DFT results

compound  theory  remark  thermochemical threshold energy at 0 K [eV]
dissociative electron capture by gaseous RuF(CO)$_4$ to form the RuF(CO)$_3$⁻ anion and neutral CO  PBE0-D3(BJ)//ωB97X-D3(BJ)  not checked against measurements  -1.58
dissociation of an isolated SiCl$_2$Br molecule into SiCl$_2$ and Br⁻ upon capture of a free electron  r2SCAN-D4//ωB97X-D3(BJ)  not checked against measurements  -0.85